DFT results

Zn17Tm2 (R-3m) by PBEsol with Hubbard-I f levels → calculated Hubbard-I band gap, where it vanishes or is determined by a 4f level 0.0 eV
Cu2YbLiP2 (P-3m1) by PBEsol with Hubbard-I f levels → calculated Hubbard-I band gap, where it vanishes or is determined by a 4f level 0.0 eV
NiYbPF (P4/nmm) by PBEsol with Hubbard-I f levels → calculated Hubbard-I band gap, where it vanishes or is determined by a 4f level 0.0 eV